compound, space group, system, theory, result
tetragonal CoPt4Ni2Cu, #99, -, optPBE-vdW, density of states within about 0.4 eV of the Fermi level 1.214 states/eV per atom; spin polarisation near the Fermi level -33.69 %; largest spin moment on one atom 1.869 μB
InSb-IV, Cmcm, "Ag substituting for In (site 2 of 2), 1 in 12", HSE, density of states within about 0.4 eV of the Fermi level 0.311 states/eV per atom